1. unpassivated Si(100) reconstructed into asymmetric dimers with p(2×2) periodicity, band of the symmetric C-H stretch of CH3 bonded to N (the lower in wavenumber of 2 such; 3 modes per cell) at the reacting site after the step Hf(NEtMe)4 → Hf(NEtMe)3* + NEtMe*, 1.2 nm² surface cell: r2SCAN+rVV10 (remark: the product may have lower forms) ν̃_harm of the band's lowest-wavenumber component 2926 1/cm, highest harmonic frequency in the band 2944 1/cm, harmonic vibrational frequency for an electric field normal to the surface 2944 1/cm, harmonic IR band position for light polarized parallel to the surface 2936 1/cm
2. amorphous SiO2 slab bearing 4.1 OH per square nanometer of surface, band of the rock of CH3 bonded to Si (the highest in wavenumber of 3 such; 2 modes per cell) at the reacting site after the step O-H* + O-SiMe2(NMe2)* → (O)2SiMe2* + HNMe2 (earlier: SiMe2(NMe2)2 binds at O-H and loses NMe2 as HNMe2), 1.5 nm² surface cell: r2SCAN+rVV10 (remark: such values missed their lab check in r2SCAN+rVV10; one small patch, and a learned potential made the glass; the product may have lower forms) ν̃_harm of the band's lowest-wavenumber component 872 1/cm, highest harmonic frequency in the band 877 1/cm